compound  functional  remark  ΔE relative to Pca21 [meV per atom]
t-HfO2  DFT (PBE)  doubtful: it includes the strain energy of another functional's geometry  27.78